First-principles data

Q: What does LAK + Landauer transport give for Si at the Σ19 symmetric tilt GB in fcc Cu with boundary plane (331) and tilt axis [1-10] (replacing Cu, 0.9 solute atoms per nm²) (remark: the same calculation in r2SCAN missed its lab check on pure metals' clean boundaries; may not be converged)?
A: The specific resistance added to the clean boundary's is 0.008 fΩ m², the specific resistance is 0.272 fΩ m², the mean electron reflection probability is 23.9 % and the Landauer conductance per area is 0.8783 ×10¹⁵ S/m².

Q: What does r2SCAN + Landauer transport give for N solute at the Σ19(116)[1-10] symmetric tilt GB in bcc W (interstitial solute, areal density 3.23 nm⁻²) (remark: this method missed its lab check on pure metals' clean boundaries; the functionals differ widely on the added resistance; may not be converged)?
A: The specific resistance added to the clean boundary's is -0.12 fΩ m², the specific resistance is 1.18 fΩ m², the mean electron reflection probability is 51.0 % and the Landauer conductance per area is 0.4305 ×10¹⁵ S/m².